First-principles data

* monoclinic SrAl$_{4}$O$_{7}$ [C2/c], point defect Vac$_{Sr}$: r2SCAN with HSE06 band edges (remark: further charges may be stable) number of unpaired electrons per defect of charge -1 1, number of unpaired electrons per defect of charge -2 0.00